* stannite Cu₂CdSnS₄ [#121]: r2SCAN+rVV10 ρ_calc 4.83 g/cc, E_compound − E_competing phases 7 meV atom⁻¹, cohesive energy (E_coh) 3.70 eV atom⁻¹ [measured: density = 4.778 g/cm³ (stannite, 300 K, X-ray)]